- WSTe, In substituting for W (6-fold site) in a sheet, 1 in 12: r²SCAN ionisation energy 4.98 eV